First-principles data

AgSc2GeN4 (P-6m2)
functional: SevenNet-0 (machine-learned potential)
volume per atom: 13.4 Å3/atom

Ti2LaKO6 (P4/mmm)
functional: BLYP
volume per atom: 12.6 Å3/atom

CsCl-type CsBr (Pm-3m), +1.2% biaxial strain in the (110) plane
functional: DFT (LDA)
volume per atom: 36.6 Å3/atom

V2TiWO8 (P2/m), uniaxially strained by -1.5% along [001]
functional: MACE-MPA-0 (machine-learned potential)
volume per atom: 11.1 Å3/atom